r2SCAN-D4//ωB97X-D3(BJ) predicts that the gas-phase electron-impact dissociative ionization e + MoClBr₂ → MoBr₂⁺ + Cl + 2e (remark: not checked against measurements) has an E_th (thermochemical, 0 K) of 12.32 eV.

CCSD(T)//ωB97X-D3(BJ) predicts that the gas-phase ion-pair formation e⁻ + HCOOMe → O2CH⁻ + CH3⁺ + e⁻ (parent molecule: methyl formate) (remark: not checked against measurements) has an E_th (thermochemical, 0 K) of 10.13 eV.

ωB97M-V//ωB97X-D3(BJ) predicts that the gas-phase dissociative electron attachment e⁻ + GeMe3(NMe2) → GeMe2(NMe2)⁻ + CH3 (remark: not checked against measurements) has an E_th (thermochemical, 0 K) of 1.97 eV.

PBE0-D3(BJ)//ωB97X-D3(BJ) gives dissociative electron attachment to gas-phase Be(OH) giving OH⁻ and Be (remark: not checked against measurements) an E_th (thermochemical, 0 K) of 3.09 eV.

PBE0-D3(BJ)//ωB97X-D3(BJ) gives the gas-phase dissociative ionization e⁻ + Si(NMe2)(OEt) → Si(OEt) + NMe2⁺ + 2 e⁻ (remark: not checked against measurements; a ground state's spin is unsure; the ion is taken intact, though it has a lower isomer) an E_th (thermochemical, 0 K) of 12.49 eV.

B2GP-PLYP-D3(BJ)//ωB97X-D3(BJ) predicts that the HfF₂(NH₂)⁻ + F dissociation channel of electron attachment to an isolated HfF₃(NH₂) molecule (remark: not checked against measurements) has an E_th (thermochemical, 0 K) of 6.09 eV.

PBE0-D3(BJ)//ωB97X-D3(BJ) gives the gas-phase dissociative electron attachment e⁻ + Ni(OH)(acac) → Ni(acac)⁻ + OH (acac: acetylacetonato) (remark: not checked against measurements) an E_th (thermochemical, 0 K) of 3.15 eV.

PBE0-D3(BJ)//ωB97X-D3(BJ) gives the appearance of Br⁺ from gaseous PBr₂ under electron impact (co-products: PBr + 2 e⁻) (remark: not checked against measurements) an E_th (thermochemical, 0 K) of 14.50 eV.